DFT results

DFT (r2SCAN) predicts that the (100) HfSb surface [#198] (outermost layer HfSb, subsurface HfSb) has a surface energy of 1.10 J/m2.
r2SCAN with HSE06 band edges gives iron replacing copper in BaCu2O2 [#141] (in the growth that favours it most) an energy of defect formation with the Fermi level at the gap centre of 2.20 eV.